Computed values

With r2SCAN+U, we obtain for Mg30CoVO32 (space group P4/mmm) an average Bader volume of Mg of 4.5 Å3, an average Bader volume of Co of 8.8 Å3, an average Bader volume of V of 9.3 Å3 and an average Bader volume of O of 13.9 Å3.
Calculations on Ag1 Cs1 O8 Tc2 (space group #12) with r²SCAN yield an average Bader volume of Cs of 35.4 Å3, an average Bader volume of Ag of 18.5 Å3, an average Bader volume of Tc of 10.9 Å3 and an average Bader volume of O of 16.9 Å3.
With r2SCAN+U, we obtain for pyroxene CaCoGe2O6 an average Bader volume of Ca of 11.7 Å3, an average Bader volume of Co of 9.2 Å3, an average Bader volume of Ge of 7.8 Å3 and an average Bader volume of O of 13.9 Å3.
With r2SCAN+U, we obtain for Ca1 Cl6 Mg1 Mn1 (space group #102) an average Bader volume of Ca of 13.1 Å3, an average Bader volume of Mg of 5.7 Å3, an average Bader volume of Mn of 11.6 Å3 and an average Bader volume of Cl of 31.4 Å3.